Si–N bond cleavage in Si(CH₂SiH₃)(OH)₂-NHSiH₃ (a cluster model of SiCN) by HF together with H₃O⁺ in aqueous solution, 3 further explicit waters, etchant at 1 mol/L, its parts already together, associative path / r2SCAN-D4/SMD//B3LYP-D4 (remark: this method missed its lab check; ωB97M-V's Si-N barriers are far below those from measured etch rates) / Gibbs energy barrier at 25 °C (largest rise from the reactants or any minimum reached first) 25.2 kJ/mol / log10 of the Eyring rate per bond in s⁻¹ (25 °C, 1 mol/L of preassociated etchant) 8.4
the aqueous cleavage of the Ti-O bond of Ti(OH)3-OTi(OH)3 (a cluster model of TiO2) by H2O2 (keeping its O-O bond), 3 further explicit waters, etchant at 1 mol/L, a path on which the metal first binds the new group / LC-ωPBE-D3(BJ)/SMD//B3LYP-D4 (remark: this method missed its lab check; the metal has fewer neighbors than in many solids, so may react far more easily than its film; the metal may hold too few waters; ωB97M-V's barriers on metals are below measured ones; forms with a further bridge, which can be much lower, were left out) / Gibbs energy barrier at 25 °C (largest rise from the reactants or any minimum reached first) 58.7 kJ/mol / log10 of the Eyring rate per bond in s⁻¹ (25 °C, 1 mol/L of etchant) 2.5
Si–O bond cleavage in Si(OSiH₃)(OH)₂-OH (a cluster model of SiO₂) by F⁻ in aqueous solution, 3 further explicit waters, etchant at 1 mol/L, an alternative to the lowest path found, associative path / LC-ωPBE-D3(BJ)/SMD//B3LYP-D4 (remark: this method missed its lab check) / Gibbs energy barrier at 25 °C (largest rise from the reactants or any minimum reached first) 94.4 kJ/mol
rupture of the Si–O linkage of Si(OH)₂F-OSiH₃ (a molecular model of SiO₂) in water on attack by HO₂⁻ (whose O–O linkage stays intact), 3 further explicit waters, etchant at 1 mol/L, associative path / LC-ωPBE-D3(BJ)/SMD//B3LYP-D4 (remark: this method missed its lab check) / Gibbs energy barrier at 25 °C (largest rise from the reactants or any minimum reached first) 68.6 kJ/mol / log10 of the Eyring rate per bond in s⁻¹ (25 °C, 1 mol/L of etchant) 0.8